Simulation summary

a single Ti adatom on Mo(110)
functional: r²SCAN+rVV10
shortest distance to an Mo atom at the most stable adsorption site: 2.53 Å
adatom height at the lowest-energy site, relative to the outermost atom of the clean surface: 1.96 Å
Bader charge at the lowest-energy site: 0.76 e
size of the adatom's Hirshfeld spin moment at its lowest-energy binding site: 1.17 Bohr magnetons

adsorbed Mo monomer on two Mo monolayers grown pseudomorphically on Ta(110)
functional: r²SCAN+rVV10
remark: the added element's arrangement is assumed
adatom–Mo bond length (shortest) at the lowest-barrier diffusion transition state: 2.32 Å
hTS of the easiest hop (zero at the clean surface's outermost atom): 1.76 Å
q_Bader(TS), lowest-barrier hop: -0.10 e
unsigned Hirshfeld spin moment of the adatom in the transition state for the easiest hop: 0.00 Bohr magnetons